DFT results

- tetradymite Bi2Te2S, S on the Bi site, under the most favorable growth conditions for the defect: r2SCAN+rVV10 with HSE06 band edges (remark: further charges may be stable) midgap formation energy 1.65 eV
- rocksalt SrS, N dopant on a S site, under the most favorable growth conditions for the defect: r2SCAN+rVV10 with HSE06 band edges midgap formation energy 1.41 eV
- monoclinic ZnAs2O4 (P21/c, monoclinic), F dopant on an O site, 4e position (0.5, 0.24, 0.69), grown under conditions most conducive to this defect: r2SCAN+rVV10 with HSE06 band edges midgap formation energy 1.13 eV
- orthorhombic ZrO2 (Pca21, orthorhombic), F dopant on an O site, Wyckoff position 4a at (0.13, 0.43, 0.36), chemical potentials most favourable to the defect: r2SCAN with HSE06 band edges (remark: further charges may be stable) midgap formation energy -1.55 eV